Simulation summary

ωB97M-V//ωB97X-D3(BJ) gives the gas-phase dissociation WOF4(NHMe2)⁻ → WF4(NHMe2) + O⁻ (remark: not checked against measurements) an E$_{diss}$ at 0 K of 7.41 eV.
r²SCAN gives an O vacancy in amorphous In-Ga oxide (In:Ga = 1:1) (180-atom sample no. 1) (remark: a learned potential made the glass; not checked against measurements) an average relative energy across all O sites, each only locally relaxed, with the most stable configuration found as zero, charge +2 of 1.76 eV and a spread (standard deviation) of the site energies over all O sites in charge state +2, each locally relaxed of 0.76 eV.
r²SCAN gives a free-standing 2.41 nm thick (0001) film of WC (P-6m2) (17 atomic layers, both faces W-terminated) (remark: not checked against measurements) an energy per atom relative to the bulk crystal at 0 K (excess atoms referenced to W metal) of 0.192 eV atom⁻¹ and a surface energy per nominal area at 0 K (excess atoms referenced to W metal) of 3.54 J/m2.
unimolecular rate theory on ωB97M-V//PBE0-D3(BJ) predicts that gaseous Si2Cl6 (N$_2$ bath gas at 100 Pa, reactant at 10 Pa) (remark: this method missed its lab check on main-group rates) has a log10 of the total rate of unimolecular breakdown in one step, in s⁻¹, at 100 °C of -12.8, a log10 of the total rate of unimolecular breakdown in one step, in s⁻¹, at 200 °C of -7.2, a log10 of the total rate of unimolecular breakdown in one step, in s⁻¹, at 300 °C of -3.5, a log10 of the total rate of unimolecular breakdown in one step, in s⁻¹, at 400 °C of -1.0 and a temperature for a total one-step unimolecular decomposition rate of 0.01 s⁻¹ of 355 °C.
optB88-vdW//rev-vdW-DF2 gives the reaction Ni(acac)* → Ni* + acac* on Al/Ni-terminated NiAl(110) precovered with 12.8 Al per nm² (0.94 nm² cell, acac: acetylacetonate) (remark: the same calculation in rev-vdW-DF2 missed its lab check on clean surfaces' barriers; the surface itself rearranges) an activation barrier for the back reaction starting from separately adsorbed products of 1.08 eV.
r2SCAN on r2SCAN+rVV10 geometries gives a surface Si atom (bonded to 3 Co and 2 Si, and to Cl of the adsorbate; level with the adsorbate-free surface's top heavy atom; one of 2 alike) beside intact adsorbed InCl3 on bare CoSi2(111), ending in a Si-Co-Si trilayer (coverage 0.91 per nm²) (remark: at best metastable, as a reacted form is lower) a ground-state QTAIM charge of Si of 0.88 e and a QTAIM charge of Si in the presence of the core hole, including the hole's charge of -0.06 e.
harmonic transition-state theory on rev-vdW-DF2 gives the detachment of a ligand from Ru(acac)3* to form Ru(acac)2* and acac* on the (10$\bar{1}$5) facet of ruthenium (acac: acetylacetonate) (remark: this method missed its lab check on barriers; the barrier may be too low, as DFT didn't follow the whole path; the barrier may be far too high, as the path may not begin at the reactant's lowest pose) a log10(k$_1$/s⁻¹), forward step, T = 200 °C of 6.6, a log10(k$_1$/s⁻¹), forward step, T = 300 °C of 7.7, a log10(k$_1$/s⁻¹), forward step, T = 400 °C of 8.5, a log10 k$_b$ (s⁻¹ per site, unit coverages) at 300 °C of -8.0 and a log10 of the reaction probability per incident gas molecule at 300 °C of 0.0.
r²SCAN gives F trapped at a vacancy of C in cubic TaC (Fm$\bar{3}$m) (F with 6 Ta and 12 C neighbors) a smallest ħω of the three localized F modes in a rigid host lattice of 21 meV, a ħω_2 of F in the frozen host (ω$_1$ ≤ ω$_2$ ≤ ω$_3$) of 21 meV and an energy of the highest of the three local vibrational modes of F in a frozen host lattice of 21 meV.
r2SCAN-D4/SMD//B3LYP-D4 predicts that the aqueous reaction HF + Si(OH)2(OSiH3)2 → SiH3(OH) + SiF(OH)2(OSiH3) (undissociated molecules at 1 mol/L in pure water, no explicit solvent) (remark: checked against only a few measurements; the continuum hydrates HF too weakly) has a G(products) − G(reactants) at 25 °C of -29.7 kJ/mol.
r²SCAN predicts that an O atom (bonded to 1 In and 3 Zn; 2.94 Å from the defect) at an O vacancy holding two H (charge 0; as two H on metals; the missing O was bonded to 2 In, 1 Ga and 1 Zn; nearest metals Zn at 2.0 Å, Ga at 2.4 Å, In at 2.5 Å, In at 2.5 Å and Ga at 3.3 Å) in low-density non-crystalline InGaZnO$_4$ (mass density 4.75 g/cm³) (remark: such values missed their lab check; a learned potential made the glass) has a C_Q(¹⁷O) of -1.87 MHz and an EFG asymmetry parameter η of 0.48.
r²SCAN gives interstitial N in VSi2 (P6222) (remark: not checked against measurements) a defect formation energy relative to the lowest-energy N site at the V-rich limit where a native defect becomes spontaneous of 0.00 eV, a defect formation energy relative to the lowest-energy N site at the Si-rich limit where a native defect becomes spontaneous of 0.68 eV and an E$_f$ − E$_f$,min for N sites at mid-range chemical potentials of 0.00 eV.
PBEsol + Boltzmann transport with a constant mean free path gives hexagonal Hf$_5$Sn$_4$ (P6$_3$/mcm) (r2SCAN-relaxed structure) (remark: not checked against measurements) a transverse orbital magnetoresistance Δρ/ρ at Bλ = 100 T nm (averaged over three axes) of 4.9 %, a transverse orbital magnetoresistance Δρ/ρ at Bλ = 1000 T nm (averaged over three axes) of 91 %, an orbital LMR at B × MFP = 100 T nm (mean of three axes) of 2.2 % and an orbital LMR at B × MFP = 1000 T nm (mean of three axes) of 28 %.
LAK on r2SCAN geometries gives a Zn atom (bonded to 4 O; 3.44 Å from the defect) at an O vacancy (charge +2; the missing O was bonded to 2 In and 2 Zn; nearest metals In at 2.0 Å, Zn at 2.3 Å, Zn at 2.3 Å, In at 3.0 Å and Zn at 3.4 Å) in In-Ga-Zn oxide (amorphous, 3:1:1 metal atomic ratio) (remark: such values missed their lab check; a learned potential made the glass; includes a lasting rearrangement of the glass) a C_Q(⁶⁷Zn) of 15.9 MHz.
r2SCAN+rVV10 predicts that the reaction Hf(NMe2)4 → Hf(NMe2)3* + NMe2* (dissociative adsorption) on bare bixbyite In2O3(111) (in-plane supercell area 1.78 nm²) (remark: not checked against measurements; charge probably enters the slab's conduction band, so it's sensitive to the k-mesh and method) has an energy of the product relative to the separated reactants of -3.52 eV and an energy of reaction from isolated reactants to product, at the best site identified of -3.73 eV.
HSE gives yttrium on the silicon site in quartz (SiO$_2$) (P3$_2$21) (total magnetization (μB): 2 for q = +1, 1 for q = 0) (remark: it has rearranged away from the named sites; the same atoms are lower as another defect; the carrier changes its orbital on the way; from an extrapolated curve; such barriers missed their lab check, and real ones can be far lower) a hole capture barrier E$_b$ (classical, CCD, initial charge state q = 0) of 0.02 eV.
r2SCAN+rVV10 gives the etch step (*Si)2(*SiH)Ge(OH) + H2O(g) + H2O(g) → (*Si)(*SiH)Ge(OH)2 + *SiH + H2O(g) (H2O breaking the Ge-Si back bond, with a second H2O as the proton's relay) on Si$_{0.5}$Ge$_{0.5}$(100)-2×1 with one H saturating the dangling bond of each dimer atom (Ge site with initial bond lengths Ge-O 1.81 Å and Ge-Si 2.40, 2.41, 2.46 Å, breaking the 2.41 Å bond, 1.22 nm² cell) (remark: not checked against measurements; one random arrangement of the alloy) a coadsorption energy E$_{coads}$ of both reactant molecules (negative = bound) of -1.03 eV, a ΔE$_{rxn}$ with reactants and products at infinite separation of 0.27 eV, a ΔE$_{rxn}$ from isolated reactants to adsorbed products (before desorption) of -0.23 eV and an E$_{des}$ of the gaseous product of 0.51 eV.
DD-RSH-CAM gives tin on the sulfur site in zinc-blende CdS (F$\bar{4}$3m) a nearest-neighbor Sn-Cd distance (charge state -1) of 2.66 angstrom and a tin displacement from the lattice site in the -1 charge state of 0.06 angstrom.
transition-state theory on ωB97M-V//r2SCAN+rVV10 predicts that tricarbonyl(trimethylenemethane)ruthenium adsorbed on a full inhibitor layer of (dimethylamino)trimethylsilane (bound by SiMe3(NMe2) + H* → SiC3H9* + C2H7N; 3.0 per nm²) on hydroxylated monoclinic ZrO$_2$($\bar{1}$11) facet bearing 4.5 bridging OH groups per square nanometer (in-plane cell area 1.33 nm²) (remark: not checked against measurements; with estimated vibrations) has a log10 of the first-order rate constant for molecular desorption in s⁻¹ at 150 °C of 12.9.
ωB97M-V//ωB97X-D3(BJ) gives the Mo(OH)$_2$⁺ + OH + 2e⁻ channel in electron ionization of gas-phase Mo(OH)$_3$ (remark: not checked against measurements) a thermochemical threshold E$_{th}$(0 K) of 11.51 eV.
r2SCAN+rVV10 gives one Sr atom on a perfect, vacancy-free 1T-PtS$_2$ ML sheet (freestanding) (transition state for permeation through the layer) an out-of-plane distance from the centre plane of the sheet of 1.26 angstrom, a Q$_B$(Sr) of 1.47 e, a site-projected moment of Sr (Hirshfeld scheme) of 0.03 μB, a total magnetisation of 2 μB, a shortest Sr-S distance of 2.60 angstrom and a shortest Sr-Pt distance of 2.73 angstrom.
optB88-vdW//rev-vdW-DF2 predicts that the dissociation step *CHCCHCHCHC → *CCHCHCHC + *CH on the (111) facet of Cu (remark: the same calculation in rev-vdW-DF2 missed its lab check) has a barrier height from the adsorbed reactant to the transition state of 1.80 eV.
HSE06 on r2SCAN geometries predicts that a Ga atom (bonded to 4 O; 3.85 Å from the defect) at an O vacancy (charge 0; the missing O was bonded to 1 In and 2 Ga; nearest metals Ga at 1.5 Å, Ga at 1.6 Å, In at 2.7 Å, Zn at 3.3 Å and In at 3.5 Å) in In-Ga-Zn oxide (amorphous, 1:3:2 metal atomic ratio) (remark: such values missed their lab check; a learned potential made the glass) has a ⁷¹Ga quadrupolar coupling constant C_Q of -17.0 MHz.
PBE0-D3(BJ)/SMD//B3LYP-D4 with 12 explicit outer waters gives the reaction [Al(C$_6$H$_6$O$_7$)(H$_2$O)$_3$]⁺(aq) ⇌ [Al(C$_6$H$_5$O$_7$)(H$_2$O)$_3$](aq) + H⁺(aq) (ligand, in any protonation state: citrate) (remark: the same calculation in ωB97M-V/SMD missed its lab check; the method's mean absolute error on like measurements is 2.2 log units) a pK_a at 25 °C of 2.2.
ωB97M-V//ωB97X-D3(BJ) predicts that the gas-phase dissociation BMe2Cl⁻ → BMe2 + Cl⁻ (remark: not checked against measurements; the ion is at best metastable) has an E$_{diss}$ at 0 K of 1.36 eV.